DFT results

Compound; Space group; Case; Functional; Calculated band gap [eV]; experimental value
BeZnSe2; P3m1; +1.5% shear strain between [0001] and [11-20]; revPBE; 2.23; -
InGaO3; R3c; +1.6% biaxial strain in the (0001) plane; revPBE; 1.00; unstrained InGaO3 (β-Ga2O3 type, C2/m): band gap 3.3 eV (approximate)